[r2SCAN] Y2RhGa in P2_1/m, no. 11: C44 = 25.4 GPa, C55 = 16.4 GPa, C66 = 30.3 GPa, C15 = -0.9 GPa, C25 = 3.7 GPa, C35 = -2.0 GPa
[r2SCAN] Fe4RhIr3 in Pmmm, no. 47: C11 = 299 GPa, C12 = 221 GPa, C13 = 221 GPa, C22 = 420 GPa, C23 = 98.6 GPa, C33 = 418 GPa
[r2SCAN+rVV10] Sr3Sb4S9 in Pna2_1, no. 33: C11 = 71.7 GPa, C12 = 30.0 GPa, C13 = 28.3 GPa, C22 = 57.6 GPa, C23 = 17.8 GPa, C33 = 55.9 GPa
[r2SCAN] AgBi2NbO6 in P21/c: C11 = 183 GPa, C12 = 49.5 GPa, C13 = 78.2 GPa, C22 = 70.3 GPa, C23 = 55.8 GPa, C33 = 147 GPa
[r2SCAN] VCr3 in Immm, no. 71: C11 = 312 GPa, C12 = 42.6 GPa, C13 = 31.4 GPa, C22 = 207 GPa, C23 = 72.2 GPa, C33 = 214 GPa
[r2SCAN] ScZrN in P-6m2, no. 187: C11 = 291 GPa, C12 = 82.1 GPa, C13 = 41.5 GPa, C33 = 226 GPa, C44 = 34.5 GPa
[r2SCAN+U] Ca2MnAlO6 in P2_1/c, no. 14: C46 = 2.1 GPa
[r2SCAN+rVV10] C24H20N2O10Pb2 in P-1, no. 2: C44 = 5.9 GPa, C55 = 8.0 GPa, C66 = 6.2 GPa, C14 = 1.2 GPa, C15 = -8.3 GPa, C16 = -3.3 GPa
[r2SCAN] V4Ru3Rh in P4/mmm, no. 123: C11 = 393 GPa, C12 = 121 GPa, C13 = 218 GPa, C33 = 306 GPa, C44 = 93.5 GPa, C66 = 84.5 GPa
[r2SCAN+rVV10] AuAsSe4 in P-1: C45 = -11.3 GPa, C46 = -8.1 GPa, C56 = 10.6 GPa
[r2SCAN+rVV10] Sr4MnAs4 in P4_2/nmc, no. 137: C11 = 74.0 GPa, C12 = 39.5 GPa, C13 = 26.3 GPa, C33 = 84.6 GPa, C44 = 21.6 GPa, C66 = 36.7 GPa
[r2SCAN] Ba3YB24 in P4/mmm, no. 123: C11 = 427 GPa, C12 = 25.1 GPa, C13 = 24.8 GPa, C33 = 423 GPa, C44 = 85.4 GPa, C66 = 101 GPa
[r2SCAN] La2Ru2Zn in Immm, no. 71 (remark: elastically unstable): C11 = 111 GPa, C12 = 102 GPa, C13 = 66.0 GPa, C22 = 149 GPa, C23 = 56.5 GPa, C33 = 150 GPa
[r2SCAN] SmFeSi in P4/nmm: C11 = 152 GPa, C12 = 42.5 GPa, C13 = 66.9 GPa, C33 = 115 GPa, C44 = 39.7 GPa, C66 = 74.0 GPa
[r2SCAN] Na14Cd2O9 in P-3, no. 147: C15 = -2.7 GPa
[r2SCAN] Ba2Sr5Ca4 in C2/m, no. 12: C46 = 4.4 GPa
[r2SCAN] K6PuO6 in R-3, no. 148: C11 = 70.5 GPa, C12 = 19.9 GPa, C13 = 20.9 GPa, C33 = 20.5 GPa, C44 = 27.2 GPa, C14 = 6.9 GPa
[r2SCAN] LaMg5In7 in Imm2, no. 44: C44 = 22.6 GPa, C55 = 19.9 GPa, C66 = 16.7 GPa
[r2SCAN] Ag4Zn2Al5 in C2/m, no. 12: C44 = 57.7 GPa, C55 = 64.2 GPa, C66 = 33.0 GPa, C15 = -5.3 GPa, C25 = -0.7 GPa, C35 = -5.1 GPa
[r2SCAN] Ti4Co2Ni3 in C2/m: C46 = -3.1 GPa
[r2SCAN+rVV10] Y8BiSb5 in I-4, no. 82: C16 = 0.1 GPa
[r2SCAN] Mg3Pd12In in P4/mmm, no. 123: C11 = 176 GPa, C12 = 133 GPa, C13 = 134 GPa, C33 = 175 GPa, C44 = 66.1 GPa, C66 = 66.7 GPa
[r2SCAN] Co2NbIn in Fm-3m: C11 = 271 GPa, C12 = 138 GPa, C44 = 116 GPa
[r2SCAN+U] MnIn2HfO6 in R3: C11 = 285 GPa, C12 = 154 GPa, C13 = 113 GPa, C33 = 221 GPa, C44 = 57.3 GPa, C14 = 12.0 GPa